First-principles data

formula, system, functional, remark, La···O separation of the attacked centre and the leaving atom [Å], d(La–F) between the attacked atom and the F from the molecule [Å], distance between the F of the molecule and the transferred H [Å], O···H distance (leaving atom to transferred atom) [Å]
amorphous LaAlO3 network, "reaction La-O + HF → La-F + H-O of one molecule with one La-O bond, at one 2.5 Å bond picked as typical, with the attacked La bonded to 6 O, and the leaving O to 1 Al and 3 La at angles of 94°, 98° and 141° to the bond, in the product", r2SCAN+rVV10, a learned potential made the glass; other bonds change too; the molecule falls apart with no barrier, 3.67, 2.64, 1.59, 0.97